compound, symmetry, system, method, result, expt.
fluorite CdF2, Fm-3m, -, DFT (r2SCAN), lowest zone-centre optic mode frequency (negative when imaginary) 224.3 cm⁻¹; one-third of the trace of the high-frequency dielectric tensor 2.648; direction-averaged n(0) 1.627; Δn (ne − no) 0.000, "electronic permittivity 2.4 (fluorite), refractive index 1.56 (C1 (fluorite), at 589 nm)"
Ta2O5, P21/m, on the lattice of V2O5, PBE+rVV10L, calculated electronic band gap 2.8 eV, unstrained Ta2O5 (phase not stated): band gap 3.9 eV
NbMoC2, P4/mmm, -, PET-MAD-S 1.6 (machine-learned potential), V/N 11 Å3/atom, -
ordered ZnS0.5Se0.5, P3m1, (0001) in-plane biaxial strain of -1.5%, DFT (PBE), electron band mass 0.14 m0, -